DFT results

## Si: silicon with 3 N added and 1 Si removed, in charge state +1, structure b19035
PBEsol results
energy referenced to the starting point: -1.42 eV